First-principles data

Compound	Space group	Case	Method	Remark	Specific surface energy [J/m2]
In2AlN2As (100) surface	Imm2	3.7 Å slab	SOGGA	doubtful: it includes the strain energy of another functional's geometry	0.69
CePdIn4 (110) surface	Cmcm	4.4 Å slab	BEEF-vdW	doubtful: it includes the strain energy of another functional's geometry	0.77
CoSb2-type IrN2 (010) surface	-	7.3 Å slab	rMS-RPBEl	doubtful: it includes the strain energy of another functional's geometry	2.28
Ti5MnRh4 (101) surface	P4/mmm	11.6 Å slab	PBEsol	-	2.68
Hf3IrAl3Si2	P-62m	(10-10) surface, 11.3 Å film	HSE06	doubtful: it includes the strain energy of another functional's geometry	1.52
CdAlSbSe (11-20) surface	R3m	6.5 Å slab	PET-OMAD-S (machine-learned potential)	-	0.46
K2PbSnAs2 (11-20) surface	P3m1	4.2 Å slab	r2SCAN+rVV10+SOC	doubtful: it includes the strain energy of another functional's geometry	0.42
ordered Ta1.5Nb1.5Pt (10-10) surface	R32	6.3 Å slab	r2SCAN	-	2.69